Simulation summary

| crystal | system | theory | remark | ⁶⁷Zn C_Q [MHz] | electric field gradient asymmetry parameter |
|---|---|---|---|---|---|
| a-InGaZnO4 at a low density of 5.53 g/cm³ | Zn atom (bonded to 4 O at 1.90 to 2.16 Å), melt-quench model no. 7, without defects | r²SCAN | such values missed their lab check; a learned potential made the glass | 31.7 | 0.50 |